Simulation summary

formula; space group; case; theory; remark; result
monoclinic HfO2; P21/c; Cr migration by the interstitial mechanism, path: the lowest for long-range travel along one line, charge +3; r2SCAN; "a rival form or path lies close; the supercell may bias an open shell's anisotropy; not checked against measurements"; "slope of the migration barrier with tensile biaxial strain in the (001) plane -176 meV/%; slope of the migration barrier with tensile strain under uniaxial stress along [100] -45 meV/%"
4H-SiC; -; Zrᵢ migration, path: the lowest for long-range travel within one plane, charge 0; r2SCAN; "a change of spin could lower the barrier; the supercell may bias an open shell's anisotropy; not checked against measurements"; "slope of the migration barrier with tensile biaxial strain in the (001) plane -89 meV/%; slope of the migration barrier with tensile strain under uniaxial stress along [100] (minimum over orientations) -62 meV/%; slope of the migration barrier with tensile strain under uniaxial stress along [100] (maximum over orientations) -22 meV/%"